[rev-vdW-DF2] C adatom on the Al-terminated Al3Ta(110) surface, C coverage 1.4 atoms/nm², lowest-energy site: C vib. freq. (fixed host, min. of 3 modes) = 458 cm⁻¹, second lowest of the three C normal-mode frequencies in a rigid host = 534 cm⁻¹, frozen-host frequency of the hardest of the three vibrational modes of the carbon atom = 545 cm⁻¹